Calculated properties

Ni7O8 (Fm-3m, no. 225) by HSE06 => net magnetic moment 0.00 μB per atom
pyrochlore Ru2Ca2O7 by r2SCAN+rVV10 => net magnetic moment 0.00 μB per atom
VCoSn4 (P4/nbm) by r2SCAN => net magnetic moment 0.61 μB per atom
FeAlN2 (I-42d) by r2SCAN => net magnetic moment 0.00 μB per atom
Rb3MnRh2Sn4O14 (P-1) by r2SCAN (remark: the magnetic order is undecided) => net magnetic moment 0.17 μB per atom
La2B4O9 (P-1, no. 2) by r2SCAN => net magnetic moment 0.00 μB per atom
K2CaOsO6 (Fm-3m) by r2SCAN+U => net magnetic moment 0.00 μB per atom
Ba3ZnO4 (Pmc21) by r2SCAN => net magnetic moment 0.00 μB per atom
Au2Na8Te5Cl30 (P-1, no. 2) by r2SCAN => net magnetic moment 0.00 μB per atom
Ni2LaAs2 (Pnma, no. 62) by r2SCAN => net magnetic moment 0.00 μB per atom
HfBaN2 (P4/nmm, no. 129) by r2SCAN+rVV10 => net magnetic moment 0.00 μB per atom
BeAl6As4Se4 (F-43m) by r2SCAN+rVV10 => net magnetic moment 0.00 μB per atom